Calculated properties

formula; symmetry; case; method; principal component of A(¹⁷O) with the smallest absolute value [MHz]; ¹⁷O principal hyperfine coupling constant (middle by magnitude) [MHz]; largest-magnitude principal value of the ¹⁷O hyperfine tensor [MHz]; core-polarization contribution to the ¹⁷O isotropic hyperfine coupling constant [MHz]
monoclinic hafnium(IV) oxide; P2₁/c, no. 14; yttrium incorporated on the hafnium sublattice adjacent to an oxygen vacancy defect (Y_Hf–v_O), charge 0, spin 1/2, on the O site with 3 Hf at a mean 2.08 Å, about C1 symmetry, nucleus: O with 3 Hf at 2.10 to 2.26 Å and 1 Y at 2.29 Å, 4.5 Å from the atom with the most spin; hybrid DFT (HSE06); -4.30; -4.47; -13.9; 1.96